Computed values

According to DFT (LDA), Ta3Ti3BSi2 (P31m, no. 157) ((2+2) SL) has a DOS near EF (about ±0.4 eV) of 0.619 states/eV per atom.